DFT (r2SCAN) gives crystalline Mo3HfN4/amorphous HfO2 (remark: a learned potential made the glass; this method failed its lab check) an eWF of 3.811 eV.
DFT (r2SCAN) gives largely disordered AlBe on amorphous ZrO2 with 2 O/nm² between them (remark: a learned potential made the glass; this method failed its lab check) an eWF of 3.418 eV.
DFT (r2SCAN) gives largely disordered Zn3La/amorphous ZrO2 (remark: a learned potential made the glass; this method failed its lab check) an eWF of 3.661 eV.
DFT (r2SCAN) gives crystalline TaTi/amorphous Al2O3, with 2 O/nm² at the interface (remark: a learned potential made the glass; this method failed its lab check) an eWF of 3.821 eV.
DFT (r2SCAN) predicts that crystalline Ru3Ir/amorphous ZrO2, with 7 O/nm² at the interface (remark: a learned potential made the glass; this method failed its lab check) has an eWF of 5.622 eV.
DFT (r2SCAN) gives crystalline NbZrC2/amorphous ZrO2, with 4.5 O/nm² at the interface (remark: a learned potential made the glass; this method failed its lab check) an eWF of 3.443 eV.
DFT (r2SCAN) predicts that crystalline Ru3Pt/amorphous ZrO2, with 7 O/nm² at the interface (remark: a learned potential made the glass; this method failed its lab check) has an eWF of 5.849 eV.
DFT (r2SCAN) gives largely disordered PtY on amorphous ZrO2 with 2 O/nm² between them (remark: a learned potential made the glass; this method failed its lab check) an eWF of 3.502 eV.
DFT (r2SCAN) gives crystalline Ir3Pt on amorphous ZrO2 with 4.5 O/nm² between them (remark: a learned potential made the glass; this method failed its lab check) an eWF of 5.746 eV.
DFT (r2SCAN) predicts that largely disordered Y3Ru/amorphous HfO2 (remark: a learned potential made the glass; this method failed its lab check) has an eWF of 3.441 eV.
DFT (r2SCAN) predicts that La3Ti/amorphous HfSiO4 (remark: a learned potential made the glass; this method failed a lab check: effective work function on HfO₂) has an eWF of 3.655 eV.
DFT (r2SCAN) predicts that largely disordered PtTl on amorphous Al2O3 (remark: a learned potential made the glass; this method failed its lab check) has an eWF of 4.335 eV.
DFT (r2SCAN) predicts that crystalline Pt3Ta/amorphous ZrO2, with 2 O/nm² at the interface (remark: a learned potential made the glass; this method failed its lab check) has an eWF of 4.853 eV.
DFT (r2SCAN) predicts that Be3Ir/amorphous ZrO2 (remark: a learned potential made the glass; this method failed a lab check: effective work function on HfO₂) has an eWF of 3.751 eV.
DFT (r2SCAN) gives crystalline Hf3TaC4/amorphous HfO2, with 2 O/nm² at the interface (remark: a learned potential made the glass; this method failed its lab check) an eWF of 4.960 eV.
DFT (r2SCAN) predicts that PtZr on amorphous Al2O3 (remark: a learned potential made the glass; this method failed a lab check: effective work function on HfO₂) has an eWF of 3.920 eV.
DFT (r2SCAN) predicts that Hf3Ba/amorphous Al2O3 (remark: a learned potential made the glass; this method failed a lab check: effective work function on HfO₂) has an eWF of 3.325 eV.
DFT (r2SCAN) gives CoW on amorphous Al2O3 (remark: a learned potential made the glass; this method failed a lab check: effective work function on HfO₂) an eWF of 4.165 eV.
DFT (r2SCAN) predicts that largely disordered Be3Sc on amorphous Al2O3 with 2 O/nm² between them (remark: a learned potential made the glass; this method failed its lab check) has an eWF of 3.467 eV.
DFT (r2SCAN) gives crystalline RhW on amorphous Al2O3 with 2 O/nm² between them (remark: a learned potential made the glass; this method failed its lab check) an eWF of 4.689 eV.
DFT (r2SCAN) gives crystalline Ti3HfN4/amorphous ZrO2, with 4.5 O/nm² at the interface (remark: a learned potential made the glass; this method failed its lab check) an eWF of 4.647 eV.
DFT (r2SCAN) predicts that largely disordered Ca3Ba/amorphous HfO2, with 2 O/nm² at the interface (remark: a learned potential made the glass; this method failed its lab check) has an eWF of 3.292 eV.
DFT (r2SCAN) gives Ru3V/amorphous ZrO2 (remark: a learned potential made the glass; this method failed a lab check: effective work function on HfO₂) an eWF of 4.272 eV.
DFT (r2SCAN) predicts that crystalline Hf3AlN4 on amorphous Al2O3 with 2 O/nm² between them (remark: a learned potential made the glass; this method failed its lab check) has an eWF of 3.601 eV.